DFT results

Within v2-sregTM, v_Nb (q = 0) (next to 4 Nb and 4 Ti) in TiNb3 (space group Fm-3m) (32-atom cell) is found to have a density of states within about 0.4 eV of the Fermi level of 1.534 states/eV per atom.
V_P (q = 0) in CaPt7Bi2P2 (space group I4/mmm) (24-atom cell) was studied in HSEsol, where its density of states within about 0.4 eV of the Fermi level equals 0.327 states/eV per atom.
Within revTPSS, KMnSbCl6 (space group P312) is found to have a calculated widest gap near the Fermi level of 2.953 eV and a calculated gap between filled and empty levels of 2.953 eV.
Bi substituting for Hf (site 1 of 2) in Hf3ZrN4 (space group P63/mmc) (16.7% Bi) was studied in r²SCAN, where its density of states within about 0.4 eV of the Fermi level equals 0.200 states/eV per atom.
A free-standing 2D crystal of InGa5TeSe5 was studied in SOGGA (remark: doubtful), where its ionization potential equals 5.54 eV.
ThZr3N4I4 (space group I4mm) was studied in SevenNet-l3i5+D3(BJ) (machine-learned potential) (remark: doubtful: the cell and its end members may not have kept one structure), where its energy of mixing from ThNI and ZrNI in the P4/nmm structure equals -2.217 meV/atom.
Within PBEsol+DMFT, CuSO4 (101) (space group P-42c) (7.9 Å film) is found to have a largest lasting moment of a d shell in the paramagnet of 0.911 μB and a largest instantaneous moment of a d shell of 0.963 μB.
The (100) surface of MgLaAgSi2 (space group I-4m2) (4.2 Å film) was studied in LDA, where its density of states within about 0.2 eV of the Fermi level equals 0.482 states/eV per atom.
Within SevenNet-l3i5 (machine-learned potential), Zr6C2O (space group Pnnm) (remark: without LO-TO splitting) is found to have a highest zone-center phonon of 462 cm-1.
Hf2PtSe4Te2 (space group Cm) was studied in PET-MAD-S 1.6+D3(BJ) (machine-learned potential) (remark: without LO-TO splitting), where its highest zone-center phonon equals 232 cm-1.
AgCu2Zn3 (110) (space group P4/mmm) (4.0 Å film) was studied in N12, where its work function equals 3.92 eV.
YGe2NbO6 (010) (space group Amm2) (12.4 Å film) was studied in HISS, where its ionization potential equals 7.11 eV.